Calculated properties

| Crystal | Symmetry | System | Method | Remark | Result |
|---|---|---|---|---|---|
| second TS in the aqueous Zn-Se bond-breaking reaction between H3PO4 and the Zn(OH)(H2O)2-SeH cluster model of ZnSe | - | 3 further explicit waters, etchant at 1 mol/L, a path on which the metal first binds the new group; at this point: Zn-Se breaks | ωB97M-V/SMD//B3LYP-D4 | - | Zn-Se WBO (bond to leaving group) 0.04; IAO charge on the central Zn atom 1.56 e; IAO charge on the leaving Se -0.80 e |
| α-Al2O3 | R-3c, No. 167 | Ge-Ge pair (Ge_Al–Ge_Al), charge +1, spin 1/2, about C3 symmetry, nucleus: Ge with 6 O at 1.87 to 1.94 Å, part of the defect, 2.84 Å from the atom with the most spin | HSE06 | this charge is never the stable one | ⁷³Ge quadrupolar coupling constant -7.13 MHz; η_EFG 0.00; spin density integrated over the atom's Voronoi cell -0.001 electrons; integrated p spin density inside the atomic PAW sphere -0.001 electrons; d-projected spin magnetization within the atom's PAW sphere -0.001 electrons |
| Si | - | Al-Pt pair (Al_Si–Pt_Si), charge-state-specific ground-state geometry | r2SCAN | - | relaxation volume for q = +1, EF at the VBM 3.6 Å^3; relaxation volume (charge state +1, electron reservoir at the CBM) 0.8 Å^3; rate of change of the formation energy with equibiaxial tensile strain in (001), charge +1, Fermi level at the top of the valence band -28 meV/%; strain sensitivity of the defect formation energy under [110] uniaxial tensile stress, signed minimum over orientations (q = +1, Fermi level at VBM) -21 meV/%; max ∂E_form/∂ε for [110] uniaxial stress, tension positive, maximum taken over orientations, charge state q = +1, εF = VBM -5 meV/% |
| Si0.5Ge0.5(100)-(2×1), with one H on each dimer atom | - | etch step (*Si)2Si(OH)2 + H2O(g) + H2O(g) → (*Si)Si(OH)3 + *SiH + H2O(g) (H2O breaking the Si-Si back bond, with a second H2O as the proton's relay; once the site has reacted with 1 H2O), at the Si that starts bonded to O at 1.64, O at 1.65, Si at 2.36 and Si at 2.36 Å, whose 2.36 Å bond breaks, 1.22 nm² cell | r2SCAN+rVV10 | one random arrangement of the alloy; so low a frequency is only rough | lower bound for the imaginary wavenumber at the transition state 111 cm-1 |
| Si3N4 on the polar faces of GaN | - | N atom (bonded to 1 H at 1.04 Å, 1 N at 1.52 Å and 2 Si at 1.93 to 1.96 Å; 1.5 Å from the defect's centre; 2.2 Å into the amorphous Si3N4 from the interface at the Ga face (0001) of GaN) at an N dangling bond (backed by two Si and one Ga) (charge +1; 1.4 Å into the amorphous Si3N4 from the interface at the Ga face (0001) of GaN) in a stack | PBEsol ΔSCF on HSE06 geometries | atoms' shifts narrowly missed their lab check; one small model of the interface | N 1s core-level shift (CLS) referenced to the same atom in the defect-free cell 3.03 eV; N 1s initial-state shift referenced to the same atom without the defect 3.47 eV; final-state (screening) contribution to the N 1s binding energy shift relative to the same atom in the defect-free structure -0.44 eV |
| ordered Hf0.5Zr0.5O2 | Pc, No. 7 | Pt at the Hf position (Pt_Hf), polar orthorhombic phase, Hf and Zr in alternate (001) planes, charge -1, spin 1/2, about C1 symmetry, nucleus: Pt with 5 O at 2.02 to 2.20 Å, part of the defect and with the most spin | PBEsol on HSE06 geometries | transition-metal guests' couplings missed their lab check; the orbital term is left out, and may be large | ¹⁹⁵Pt dipolar hyperfine constant A_dip (A∥ = A_iso + 2A_dip) 235 MHz |
| homogeneous gas reaction in which IrH2F4 and AlH3 swap ligands to yield IrH3F3 and AlH2F | - | - | ωB97X-D3(BJ) | a species has a lower, rearranged form | Ir–F bond distance (reacting bond, first reactant) 1.89 angstrom; Mayer bond order (MBO) of the reactive Ir–F bond in the first reactant 0.82; Ir partial charge in the first reactant (Hirshfeld scheme) 0.66 e |
| the fcc Cu(111) / 28.6 O atoms per nm² / fcc Cu(111) junction | - | listed from the bottom up, close-packed rows parallel, the two leads twinned | RPBE | the same calculation in r2SCAN missed its lab check; an idealized interface; the parted faces rebuild; a lower structure may exist | work of separation along the weakest cleavage plane 0.43 J/m^2 |
| As-terminated In0.5Ga0.5As(001)/Al2O3 heterostructure | - | added O atom (bonded to 1 Ga at 1.82 Å and 1 In at 2.03 Å with an angle of 132°; 1.6 Å into the In0.5Ga0.5As from the interface) at an As dangling bond (backed by one As, one Ga and one In) with O in place of the As (charge -2; 1.6 Å into the In0.5Ga0.5As from the interface) in a stack | r2SCAN ΔSCF on HSE06 geometries | atoms' shifts narrowly missed their lab check; one small model of the interface; the alloy is an ordered stand-in; includes a wider rearrangement of the stack; includes this model's interface dipole | O 1s BE shift (reference: mean peak position inside the amorphous Al2O3, defect absent) -4.01 eV |
| monoclinic ZrO2 | P21/c, No. 14 | Ga-N pair (Ga_Zr–N_O), charge-state-specific ground-state geometry | HSE06 | not checked against measurements | (3+/4+) defect level above the top of the valence band 0.87 eV; pressure coefficient of the (+4/+3) transition level relative to the valence band maximum -17 meV/GPa; rate of change with pressure of EC − ET for the (+4/+3) level 13 meV/GPa |
| 4H-SiC | P63mc | Fe on Si's site, on the hexagonal site of Si, net spin 3 μB at charge +1 and 4 μB at charge 0 | HISS | the spin is unsure; such values missed their lab check | emission FWHM at 0 K for electron capture in charge state +1 0.38 eV |
| amorphous Ga-Zn-O with Ga:Zn = 1:1 | - | Zn atom (bonded to 4 O; 2.89 Å from the defect) at interstitial H (charge -1; as a hydroxyl; nearest metals Ga at 2.3 Å, Zn at 2.4 Å, Zn at 2.6 Å, Zn at 2.7 Å and Zn at 2.9 Å) | r2SCAN | such values missed their lab check; a learned potential made the glass; metals trap two of the electrons | zinc-67 quadrupolar coupling C_Q 26.8 MHz; quadrupolar asymmetry 0.81 |
| polar orthorhombic ZrO2 (space group 29) with cation-site Zn at 3.12% and compensating O vacancies on 1.56% of the O sublattice | - | on a (111) polar-phase template at -2% epitaxial strain, in its own energetically favored orientation, one Zr31ZnO63 quasirandom configuration | r2SCAN+rVV10 | - | ECN(Zn) 4.9; mean Zn bond length 2.066 angstrom; ECN(Zr) 6.7; mean Zr bond length 2.130 angstrom; ECN(O) 3.4; mean O bond length 2.128 angstrom |
| α-Ga2O3:Ta (R-3c) with 1.56% of Ga replaced by Ta (6.5 × 10^20 cm^-3) | - | periodic array of neutral dopants, at the undoped r2SCAN lattice, a competing form, site symmetry 3 | r2SCAN | not checked against measurements | energy relative to the lowest-energy form with site symmetry 1 0.08 eV; average Ta nearest-neighbor distance 2.012 angstrom; shortest Ta nearest-neighbor distance 1.951 angstrom; largest distance from Ta to a nearest neighbor 2.074 angstrom; shift of Ta away from its nominal lattice site 0.03 angstrom; magnetic moment per dopant atom 0.50 μB |
| the aqueous cleavage of the Ge-O bond of Ge(OH)3-OSiH3 (a cluster model of SiGe's oxide) by HF | - | 1 further explicit water, etchant at 1 mol/L, associative path | LC-ωPBE-D3(BJ)/SMD//B3LYP-D4 | this method missed its lab check | complexation free energy at 25 °C (reactant complex minus separated reactants) 24.3 kJ/mol; ΔG_TS1 vs. isolated reactants (Ge–F bond making plus 2 H transfers, T = 25 °C) 51.4 kJ/mol; ΔG‡ of TS2 (2 H transfers) measured from the separated reactants at 25 °C 44.9 kJ/mol; relative Gibbs energy of the adduct INT2 (25 °C, separated reactants as zero) 24.6 kJ/mol; relative Gibbs energy of TS3 (Ge-O scission, 25 °C, separated reactants = 0) 32.7 kJ/mol; Gibbs free energy change from the separated reactants to the product complex at 25 °C 22.9 kJ/mol |
| Mo3Si | Pm-3n | Pt migration by the vacancy mechanism, on Mo's site, paired with a vacancy of Mo | r2SCAN | - | Bader atomic charge of platinum in the transition-state configuration -1.21 e; magnetic moment of Pt at the transition state 0 μB; relaxation volume ΔV_rel at the transition state -1.5 Å^3; minimum Pt-Si distance at the transition state 2.46 angstrom; minimum Pt-Mo distance at the transition state 2.60 angstrom |
| P-4m2 Si3Ge with 3.8×10²⁰ Bi atoms/cm³ occupying 1.04% of the Si positions | - | ordered-alloy crystal, periodically repeated neutral dopant, C2v site next to 2 Si and 2 Ge, fixed undoped r2SCAN cell, no spin–orbit coupling | TASK on r2SCAN geometries | the same calculation in HSE06 missed its lab check; another form is close in energy, and other methods may prefer it | optical effective mass of the undoped host in the rigid-band approximation at the same electron concentration 0.433 m_0; rigid-band unscreened plasma energy of the pristine host at equal electron density 1.10 eV |
| wet-etch step in which aqueous H2PO4⁻ breaks the W-O bond of the WO3 cluster model WO2(OH)-OWO2OH | - | 3 additional explicit water molecules, 1 M etchant, alternative to the lowest pathway found, incoming group binds to the metal first | ωB97M-V/SMD//B3LYP-D4 | this method missed its lab check; the metal has fewer neighbors than in many solids, so may react far more easily than its film; the metal may hold too few waters; ωB97M-V's barriers on metals are below measured ones; forms with a further bridge, which can be much lower, were left out | Δ‡G at 25 °C (greatest increase from the reactants or any preceding local minimum) 43.8 kJ/mol |
| reaction Rh(EtCp)(cod)* → Rh(cyclo[CH2CH2CHCHCH2CHCHCH])(EtCp)* + H* on Rh(111) precovered with 5.7 CO per nm² | - | 1.57 nm² cell, cod: 1,5-cyclooctadiene | RPBE//rev-vdW-DF2 | the barrier may be too high, as the path starts above the reactants' lowest state; any barrier to entering the layer is left out | energy of the activated complex relative to the reactant in the gas phase 1.23 eV |
| amorphous InGaZnO4 (cooled at 270 K/ps) | - | metal atom (of those within 4 Å) whose 1s level changes most at an O vacancy (charge +2) | r2SCAN ΔSCF | not checked against measurements; a learned potential made the glass; without the cell's charged background, about 0.2 eV higher per unit of positive charge; some sites include a lasting rearrangement of the glass | Zn 2p core-level shift (CLS) averaged over 12 Zn sites and referenced to the mean Zn binding energy in the defect-free film 0.52 eV; ΔEB(Zn 2p) relative to the Zn average in the defect-free film (minimum of 12 Zn sites) -0.32 eV; Zn 2p binding energy minus its mean over Zn atoms in the defect-free film, highest of 12 sites where the atom in question is Zn 0.95 eV; mean Zn 2p core-level binding-energy shift over the 7 sites bonded to 4 O (relative to the Zn mean in the defect-free film) 0.48 eV |
| vapor-phase protolysis MoO2I2 + HN(CH3)2 -> MoO2(N(CH3)2)I + HI | - | - | ωB97M-V//ωB97X-D3(BJ) | this method missed its lab check on activation energies | ΔH‡(298 K) relative to separated reactants on the singlet surface 31.4 kJ/mol |
| reaction Ni(CH2CHCH2)(Cp)* → Ni(CH2CCH2)(Cp)* + H* on Ni-terminated δ-Ni2Si(100) (axes b < a < c) precovered with 2.9 N(CH3)2 per nm² | - | A = 1.05 nm² | harmonic transition-state theory on RPBE//rev-vdW-DF2 | the layer rearranges into a higher form than its reference, and a lower one may exist; an adsorbate's ring lies on the surface, and has nearly left its metal; may be too fast, as any rise to the separated fragments isn't counted; the reactant is unbound in this method, so this means little | log10 of the forward rate coefficient in s⁻¹ at 200 °C 1.4; log10 of the forward rate coefficient in s⁻¹ at 300 °C 3.6; log10 of the forward rate coefficient in s⁻¹ at 400 °C 5.1 |
| amorphous In-Ga-Zn oxide (In:Ga:Zn = 2:3:1) | - | In atom (bonded to 5 O; 3.96 Å from the defect) at interstitial H (charge -1; as a hydroxyl; nearest metals In at 2.3 Å, Ga at 2.5 Å, Ga at 2.6 Å, Ga at 2.7 Å and Zn at 3.0 Å) | HSE06 on r2SCAN geometries | such values missed their lab check, which had only other elements; a learned potential made the glass; metals trap two of the electrons, and in HSE06 such forms are almost never as stable as charge +1; includes a lasting rearrangement of the glass | ¹¹⁵In nuclear quadrupole coupling constant (C_Q) -257 MHz |
| SnO2 glass | - | one Kr atom, at one cell's bottleneck, in a ring of 5 Sn and 5 O atoms, centred 1.64 Å from the nearest atom of the undisturbed glass, closest contact Kr to O 2.59 Å | PBE0-D3(BJ) on r2SCAN+rVV10 geometries | not checked against measurements; a learned potential made the glass; bonds of the glass change | activation energy of permeability (peak of the lowest-barrier path across the glass, gas-phase reference) 4.48 eV; diffusion barrier (highest point on the lowest-barrier path through the glass, relative to the lowest-energy site) 2.88 eV |